Task: estimate the r2SCAN result for ordered Si0.75Ge0.25O2 (P1).
Answer: average high-frequency dielectric constant 2.246 and zero-frequency electronic refractive index (directional average) 1.498